First-principles data

Compound	Symmetry	System	Method	Remark	²⁷Al Fermi contact coupling A_iso [MHz]	b(²⁷Al) = (A∥ − A_iso)/2 [MHz]
alpha-Al2O3	R-3c	Ca on Al's site next to Ge on Al's site, charge +1, spin 1/2, about C1 symmetry, nucleus: Al with 6 O at 1.80 to 2.18 Å, 2.18 Å from the atom with the most spin	DD-PBE0 on HSE06 geometries	the isotropic part lacks core polarization	-26.0	0.56
w-aluminum nitride	-	aluminum-site silicon adjacent to aluminum-site zirconium (Si(Al)–Zr(Al)), charge +1, spin 1/2, about C1 symmetry, nucleus: Al with 4 N at 1.88 to 1.90 Å, 3.28 Å from the atom with the most spin	r2SCAN on HSE06 geometries	the isotropic part lacks core polarization	9.22	1.05
HfZrO4	Pc	Al on Hf's site next to La on Hf's site, polar orthorhombic phase, Hf and Zr in alternate (001) planes, charge -1, spin 1/2, about C1 symmetry, nucleus: Al with 6 O at 1.88 to 2.02 Å, part of the defect, 1.88 Å from the atom with the most spin	DD-PBE0 on HSE06 geometries	this charge is never the stable one; the isotropic part lacks core polarization	-29.3	0.86
C-type yttrium oxide	-	yttrium-site aluminum adjacent to yttrium-site aluminum (Al(Y)–Al(Y)), charge +1, spin 1/2, on the Y site with 6 O at a mean 2.28 Å and the Y site with 6 O at a mean 2.28 Å, about C1 symmetry, nucleus: Al with 5 O at 1.85 to 1.97 Å, part of the defect, 1.97 Å from the atom with the most spin	PBEsol on HSE06 geometries	a lower, rearranged state exists; the isotropic part lacks core polarization	-19.5	0.65
rutile (titanium dioxide)	-	titanium-site aluminum adjacent to oxygen-site fluorine (Al(Ti)–F(O)), charge -1, spin 1/2, about C1 symmetry, nucleus: Al with 5 O at 1.87 to 1.95 Å and 1 F at 1.91 Å, part of the defect, 3.48 Å from the atom with the most spin	r2SCAN on HSE06 geometries	the isotropic part lacks core polarization	0.08	0.26
α-quartz silica	No. 154	silicon-site aluminum adjacent to oxygen-site sulfur (Al(Si)–S(O)), charge 0, spin 1/2, about C1 symmetry, nucleus: Al with 3 O at 1.69 to 1.71 Å and 1 S at 2.33 Å, part of the defect, 2.33 Å from the atom with the most spin	PBEsol on HSE06 geometries	the isotropic part lacks core polarization	-14.2	-0.22